{"compound": "inward diffusion of B at the stepped Ru(10-15) surface", "system": "1.0 B atoms/nm², from its most stable site up to 2.15 Å deep to that 2.15 to 4.3 Å deep", "method": "rev-vdW-DF2", "remark": "not checked against measurements; not the effective barrier, as the route passes a lower minimum that would trap the atom", "energy of the saddle point relative to the starting site, without zero-point energy [eV]": 2.36}